Computed values

r²SCAN gives TiMgGe3O9 (space group R-3) a total magnetic moment per atom of 0.00 μB/atom.
r2SCAN+rVV10 predicts that orthorhombic perovskite GaYO3 has a ΔEf of -3.07 eV atom⁻¹.
r²SCAN predicts that Os7Er4Ge6 (space group Im-3m) has a ΔEf of -0.49 eV atom⁻¹.
r²SCAN gives Nb8Al7MnO31F (space group Pm) a density of 4.34 g/cm³, a formation energy ΔEcp relative to the most competing phases of 28 meV atom⁻¹ and a crystal binding energy relative to isolated atoms of 6.55 eV atom⁻¹.
a learned potential, on slabs that it relaxed and DFT didn't predicts that barium bismuthate (space group P-1) has an area-weighted surface energy of the Wulff shape (MLIP-relaxed slabs, no DFT relaxation) of 0.64 J/m^2, an area fraction of the dominant facet family in the Wulff shape (MLIP-relaxed slabs, no DFT relaxation) of 24 %, a Wulff shape flatness (MLIP-relaxed slabs, no DFT relaxation) of 1.33, a Wulff shape elongation (MLIP-relaxed slabs, no DFT relaxation) of 1.14 and a Wulff shape sphericity (MLIP-relaxed slabs, no DFT relaxation) of 0.91.
DD-r2SCANH predicts that dysprosium(III) oxide (space group R-3c) (remark: 4f levels left out) has an Eg^dir − Eg (DD-r2SCANH) of 0.19 eV.
r²SCAN predicts that a neutral O vacancy in NiTi9O15 (space group P-1) has a total magnetic moment difference (cell with one vacancy minus perfect cell) of 0.93 μ_B.
r²SCAN predicts that a (001) slab of lead monoxide (space group P4/nmm) has an ionization potential of 4.41 eV.
r2SCAN+U predicts that Li15CuNi4P8O32 (space group P1) has a density of 2.97 g/cm³ and a formation energy ΔEcp relative to the most competing phases of 44 meV atom⁻¹.
r²SCAN predicts that ZrHfN2IBr (space group Pm) has a ΔEf of -1.78 eV atom⁻¹.
r²SCAN gives HfTiPb2 (space group I4/mmm) a volume per atom of 22.2 Å³/atom.
r²SCAN gives a (01-12) slab of ZnBaS2 (space group P3_121) (remark: perhaps lowered by a distortion) a surface energy γ of 0.59 J/m^2.
r²SCAN predicts that Sn2Ni3Si2 (space group P2_1/m) has a total magnetic moment per atom of 0.00 μB/atom.
an independent-particle absorption spectrum (r2SCAN, shifted to HSE06's gap) predicts that SrBON (space group R3c) (gap: HSE06, wavelength: 589, thickness: 500) has a theoretical absorption onset relative to the band gap of 0.65 eV, a RI at 589 nm of 1.89 and a refractive-index anisotropy at 589 nm of 0.115.
r²SCAN predicts that Li12Cu10Te11 (space group P1) has a clamped-ion permittivity ε∞ computed with the r2SCAN functional of 8.99.
r²SCAN gives the (110) surface of NiCd4 (space group Im-3m) (no spin) an E_vac − EF of 3.94 eV.
r²SCAN gives a (32-1) slab of In2Au15Cu2Nb (space group C2/m) a molecular H2 adsorption energy (DFT, r2SCAN) of -0.57 eV.
HSE06 predicts that TaGaCd2N4 (space group I-42m) has a theoretical band gap of 2.10 eV.
PBEsol gives CrWSi (space group I4/mmm) a volume per atom of 14.2 Å³/atom.
r2SCAN, with faces that a learned potential relaxed and DFT didn't predicts that NiErSi (space group Pnma) has an energy of formation of a 5 nm nanocrystal based on surface slabs optimised with an ML potential instead of DFT of -0.653 eV atom⁻¹.
r2SCAN+rVV10 gives CsKAl6O4N4 (space group I-42d) a rigidity modulus of 64 GPa and a modulus of elasticity in tension of 164 GPa.
r²SCAN gives HfFeAl (space group Cmcm) a root-mean-square band velocity at EF of 3.13 10⁵ m/s, a plasma frequency along the a axis of 3.23 eV, a b-axis plasma energy ħω_p of 3.05 eV and a c-axis plasma energy ħω_p of 2.64 eV.
G0W0 from r2SCAN (with r2SCAN's spin-orbit coupling added) gives tin(IV) sulfide (space group R-3m) a theoretical G0W0+SOC direct band gap of 2.73 eV and a theoretical energy difference between the lowest direct and fundamental quasiparticle gaps (G₀W₀ including spin–orbit coupling) of 0.25 eV.
r²SCAN predicts that Sn2Ti2Ga2O9 (space group Pbam) has a volume per atom of 13.1 Å³/atom.